DFT results

According to transition-state theory on rev-vdW-DF2//r2SCAN+rVV10, the reaction O-H* + Hf(NMe2)4 → O-Hf(NMe2)3* + HNMe2 (Hf(NMe2)4 = tetrakis(dimethylamido)hafnium) at a full inhibitor layer of acetic acid (bound by AcOH + OH* → C2H3O2* + H2O; 0.7 per nm²) on methylated amorphous SiO2 as a model for SiOCH, with 2.8 Si–CH3 nm⁻² and 1.4 OH nm⁻² (1.45 nm² periodic slab, gas held at 10 Pa) (remark: not checked against measurements; from a constrained structure, not a true saddle; one patch of a glass that a learned potential made; the slab may have a lower form; the top may be a constrained point on the way into the layer; with estimated vibrations) has an Arrhenius activation energy referenced to the adsorbed state at 250 °C of 0.55 eV, a log10(k/s⁻¹) from the adsorbed state at 250 °C of 4.6, a log10(k_−1/s⁻¹) for the reverse step at 250 °C of 0.5 and a log10 of the reactive uptake coefficient at 250 °C of -8.7.